Within r²SCAN, an AlLaSrGeO6(111) slab [P42/mmc, no. 131] is found to have a surface energy of 1.55 J/m2.
Within r²SCAN, the (201) surface of PtAlSi [P42/mmc] is found to have a surface energy of 1.44 J/m2.
Within r²SCAN, a (101) slab of samarium nickel germanide SmNi3Ge3 [I4/mmm, no. 139] (no spin) is found to have a surface energy of 1.26 J/m2.
The (101) surface of PbCu2O4 [I41/a] was studied in r2SCAN+U+rVV10, where its surface energy equals 1.30 J/m2.
Within r²SCAN, the (110) surface of YHf2Re6 [Cmcm] is found to have a surface energy of 2.71 J/m2.
a Sn4Sc4Ag5Li7O20(13-1) slab [C2/m, no. 12] was studied in r2SCAN+rVV10, where its surface energy equals 1.33 J/m2.
Within r²SCAN, a GaBe2Si2N5(101) slab [P21, no. 4] is found to have a surface energy of 2.04 J/m2.
Within r2SCAN+rVV10, the (321) surface of Cs7Ca2H11 [C2/m] is found to have a surface energy of 0.28 J/m2.
The (11-20) surface of alpha-Na2S2 [P-62m] was studied in r2SCAN+rVV10 (remark: may be polar), where its surface energy equals 0.54 J/m2.
The (130) surface of ZnBeO2 [Pmc21] was studied in r²SCAN, where its surface energy equals 1.23 J/m2.
a kagome Sn2Fe3(01-12) slab [R-3m, no. 166] was studied in r²SCAN (remark: perhaps lowered by a distortion), where its surface energy equals 1.12 J/m2.
Within r²SCAN, an In9CsAs8Te2(001) slab [I-4m2, no. 119] (remark: may be polar) is found to have a surface energy of 0.69 J/m2.
a Mg6Ca12Sb4As2S9(13-4) slab [C2/m, no. 12] was studied in r2SCAN+rVV10, where its surface energy equals 0.69 J/m2.
a Th2CsAs2P(0001) slab [P3m1, no. 156] was studied in r2SCAN+rVV10, where its surface energy equals 0.51 J/m2.
an anti-Ruddlesden-Popper Sr4P2O(110) slab was studied in r²SCAN, where its surface energy equals 0.64 J/m2.
A (110) slab of SrTa2O6 (strontium metatantalate) [P4/m, no. 83] was studied in r²SCAN (remark: perhaps lowered by a distortion), where its surface energy equals 1.40 J/m2.
A (100) slab of Ca3Y3Al2 intermetallic [Im-3m, no. 229] was studied in r²SCAN, where its surface energy equals 0.85 J/m2.
a WK3AsSe3(110) slab [Pnma, no. 62] was studied in r²SCAN, where its surface energy equals 0.22 J/m2.
Within r²SCAN, the (100) surface of LaPd4Al [P4/mmm] is found to have a surface energy of 1.41 J/m2.
Within r²SCAN, the (100) surface of Ir4SnSb3 [Pmm2] is found to have a surface energy of 1.33 J/m2.
The (21-30) surface of hcp Fe [P63/mmc] was studied in r²SCAN (remark: perhaps lowered by a distortion), where its surface energy equals 1.83 J/m2. Measurements on Fe (phase not stated) find a mean surface energy of 2 J/m² (at elevated temperature).
The (101) surface of Ni2Pt9CuZn3Al [Pmmm] was studied in r²SCAN, where its surface energy equals 1.60 J/m2.
Within r²SCAN, a W2TaAl2LiN6(001) slab [Cmc21, no. 36] (remark: perhaps lowered by a distortion) is found to have a surface energy of 2.21 J/m2.
A (10-12) slab of praseodymium palladium antimonide PrPdSb [P63/mmc, no. 194] was studied in r²SCAN, where its surface energy equals 0.90 J/m2.